Task: estimate the DFT-r2SCAN result for zinc-site ruthenium in B4 ZnO (charge state +2).
Answer: shortest Ru–O distance around Ru (×3) 1.90 Å, Ru–O bond-stretching force constant (3 nearest O neighbours) 17.5 eV/Å², separation between ruthenium and its 4th closest neighboring oxygen atom 2.10 Å, bond-stretching force constant k between Ru and its 4th closest O atom 4.5 eV/Å², separation between ruthenium and its 5th closest neighboring oxygen atom 2.16 Å and bond-stretching force constant k between Ru and its 5th closest O atom 3.9 eV/Å²